r2SCAN run on orthorhombic TiYO3 (100) surface finished: r2SCAN energy change on adsorption of H2 without dissociation = -0.12 eV
RPA, on RPBE's structures run on Al2NiDy (130) surface (Cmcm) finished: H adsorption energy (RPA) = -0.81 eV, RPA adsorption energy of CO = -1.35 eV, atomic hydrogen adsorption energy minus CO adsorption energy within the random-phase approximation (RPA) = 0.54 eV
r2SCAN run on Y3Si4 (Immm) finished: density ρ = 4.39 g cm⁻³, ΔE vs. competing phases = 2 meV per atom, cohesive energy per atom = 5.23 eV per atom, D(E_F) = 0.30 per eV per atom
r2SCAN run on Ga6Ca5O14 (Cmc21) finished: static dielectric constant κ = 10
r2SCAN run on Pt2Ca6N (C2/m) finished: G = 21 GPa, elastic modulus (E) = 55 GPa
r2SCAN run on MnPrSi (001) surface (P4/nmm) finished: surface energy per unit area = 0.7 J/m²
BEEF-vdW, on RPBE's structures run on ZnAgBa (10-11) surface (P-6m2) (remark: relaxed again to a volume 8% larger than its try's) finished: BEEF-vdW hydrogen adsorption energy E_ads = -0.27 eV, BEEF-vdW adsorption energy of CO = -0.51 eV, BEEF-vdW adsorption energy difference E_ads(H) − E_ads(CO) = 0.24 eV
r2SCAN run on Co3Y2Si5 (C2/c) finished: E_form = -0.7 eV per atom
HSE06 run on InCdPS (I212121) finished: calculated smallest direct gap = 1.43 eV, calculated band gap including spin-orbit coupling = 1.43 eV
r2SCAN run on Ni2AuAl (P4/mmm) finished: K_0 = 190 GPa
r²SCAN+rVV10 run on Tl2SnTe3 (Pnma) finished: density ρ = 7.44 g cm⁻³, ΔE vs. competing phases = -18 meV per atom, cohesive energy per atom = 2.93 eV per atom [measured: density = 7.53 g/cm³ (orthorhombic, directly measured)]
r²SCAN+rVV10 run on Ta2MnTe6 (C2/m) (remark: the magnetic order is undecided) finished: highest magnetic moment on any atom = 3.51 μ_B, saturation magnetic polarisation J_s = 0.00 T, absolute DOS spin polarization at E_F = 0.00 %, energy change from FM to the most stable non-FM ordering = -2 meV per magnetic atom